DFT results

At the r²SCAN level, orthorhombic Sr₄Ag [Fdd2] shows a plasma frequency of 2.01 eV, a rms Fermi velocity of 3.11 ×10⁵ m/s, a resistivity times mean free path of 42.3 ×10⁻¹⁶ Ω m², a lowest plasma frequency of 1.93 eV, a highest plasma frequency of 2.14 eV and a resistivity times mean free path along best axis of 41.1 ×10⁻¹⁶ Ω m².

According to HSE06 + SOC, Zn5Te4Se [P3m1] has a undoped conductivity over relaxation time (c, 600 K) of 2e-06 ×10¹⁸ per Ω m s and a undoped conductivity over relaxation time (c, 900 K) of 0.00013 ×10¹⁸ per Ω m s.

According to r2SCAN + SOC, tetragonal Mg₄FeRh₅ [P4/mmm] has a magnetic anisotropy constant of -0.37 MJ/m³ and a magnetic anisotropy energy of -0.33 meV per magnetic atom.

At the r²SCAN level, the 197Au Mössbauer spectrum of Y5Au2In [I4/mcm] shows a quadrupole splitting (Au) of 2.01 mm/s, a field gradient Vzz (Au) of 18.9 ×10²¹ V/m² and a field gradient's asymmetry (Au) of 0.13.

According to r²SCAN, tetragonal Pt₂ZnAl [I4/mmm] has a field gradient Vzz (Pt) of 13.9 ×10²¹ V/m² and a field gradient's asymmetry (Pt) of 0.00.

According to r²SCAN, tetragonal FeIn₃ [P4₂/mnm] has an energy above hull of 69 meV/atom.

At the r2SCAN + SOC level, monoclinic ScHfCo [C2/m] shows a magnetic anisotropy constant of 0.74 MJ/m³ and a magnetic anisotropy energy of 0.26 meV per magnetic atom.

According to r2SCAN+rVV10, monoclinic La₃AuTe₂ [C2/m] has a field gradient Vzz (Au) of -6.29 ×10²¹ V/m², a field gradient's asymmetry (Au) of 0.29, a quadrupole coupling size (Au) of 83.2 MHz and a highest NQR line (Au) of 42.2 MHz.